Simulation summary

Task: estimate the DFT (r2SCAN) result for Hf₂Co₃Si (P6₃/mmc).
Answer: reflectance at a wavelength of 450 nm 53 %, reflectance at a wavelength of 550 nm 55 %, reflectance at a wavelength of 633 nm 59 % and reflectance at a wavelength of 650 nm 59 %

Q: What does DFT (r2SCAN) give for ScGa5 (Cmmm)?
A: The reflectance at a wavelength of 450 nm is 75 %, the reflectance at a wavelength of 550 nm is 76 %, the reflectance at a wavelength of 633 nm is 77 % and the reflectance at a wavelength of 650 nm is 76 %.

Q: What does DFT (r2SCAN) give for Sr₂NiRhIn₄ (Amm2)?
A: The reflectance at a wavelength of 450 nm is 47 %, the reflectance at a wavelength of 550 nm is 45 %, the reflectance at a wavelength of 633 nm is 53 % and the reflectance at a wavelength of 650 nm is 54 %.

Task: estimate the DFT (r2SCAN) result for In (R3̄m).
Answer: reflectance at a wavelength of 450 nm 91 %, reflectance at a wavelength of 550 nm 92 %, reflectance at a wavelength of 633 nm 92 % and reflectance at a wavelength of 650 nm 92 %

Q: What does DFT (r2SCAN) give for LaPtAl (Pbcm)?
A: The reflectance at a wavelength of 450 nm is 53 %, the reflectance at a wavelength of 550 nm is 53 %, the reflectance at a wavelength of 633 nm is 55 % and the reflectance at a wavelength of 650 nm is 55 %.

Q: What does DFT (r2SCAN) give for Mg3Au2Ga3 (Cmcm)?
A: The reflectance at a wavelength of 450 nm is 64 %, the reflectance at a wavelength of 550 nm is 61 %, the reflectance at a wavelength of 633 nm is 67 % and the reflectance at a wavelength of 650 nm is 68 %.

Q: What does DFT (r2SCAN) give for Mg₈In₃Bi₂ (Cmmm)?
A: The reflectance at a wavelength of 450 nm is 65 %, the reflectance at a wavelength of 550 nm is 62 %, the reflectance at a wavelength of 633 nm is 59 % and the reflectance at a wavelength of 650 nm is 59 %.

Q: What does DFT (r2SCAN) give for PrNi₂Ge₂ (I4/mmm)?
A: The reflectance at a wavelength of 450 nm is 40 %, the reflectance at a wavelength of 550 nm is 37 %, the reflectance at a wavelength of 633 nm is 38 % and the reflectance at a wavelength of 650 nm is 38 %.

Task: estimate the DFT (r2SCAN) result for Pd₈Ga₂S (C2/m).
Answer: reflectance at a wavelength of 450 nm 49 %, reflectance at a wavelength of 550 nm 52 %, reflectance at a wavelength of 633 nm 53 % and reflectance at a wavelength of 650 nm 53 %

Q: What does DFT (r2SCAN) give for Cu₂TiGa (Fm3̄m)?
A: The reflectance at a wavelength of 450 nm is 36 %, the reflectance at a wavelength of 550 nm is 37 %, the reflectance at a wavelength of 633 nm is 42 % and the reflectance at a wavelength of 650 nm is 44 %.

Task: estimate the DFT (r2SCAN) result for MoPt2-type WPt₂.
Answer: reflectance at a wavelength of 450 nm 57 %, reflectance at a wavelength of 550 nm 54 %, reflectance at a wavelength of 633 nm 55 % and reflectance at a wavelength of 650 nm 57 %

Task: estimate the DFT (r2SCAN) result for SrPd₂Pt (R3̄m).
Answer: reflectance at a wavelength of 450 nm 53 %, reflectance at a wavelength of 550 nm 57 %, reflectance at a wavelength of 633 nm 57 % and reflectance at a wavelength of 650 nm 57 %

Task: estimate the DFT (r2SCAN) result for Sr2Mg2In3 (Cmcm).
Answer: reflectance at a wavelength of 450 nm 57 %, reflectance at a wavelength of 550 nm 64 %, reflectance at a wavelength of 633 nm 59 % and reflectance at a wavelength of 650 nm 57 %

Task: estimate the r2SCAN+rVV10 result for C (R3̄m).
Answer: reflectance at a wavelength of 450 nm 23 %, reflectance at a wavelength of 550 nm 23 %, reflectance at a wavelength of 633 nm 24 % and reflectance at a wavelength of 650 nm 24 %

Q: What does DFT (r2SCAN) give for ZrNbCu (P4/nmm)?
A: The reflectance at a wavelength of 450 nm is 54 %, the reflectance at a wavelength of 550 nm is 55 %, the reflectance at a wavelength of 633 nm is 57 % and the reflectance at a wavelength of 650 nm is 56 %.

Q: What does DFT (r2SCAN) give for CaYPdZn (Amm2)?
A: The reflectance at a wavelength of 450 nm is 57 %, the reflectance at a wavelength of 550 nm is 60 %, the reflectance at a wavelength of 633 nm is 68 % and the reflectance at a wavelength of 650 nm is 69 %.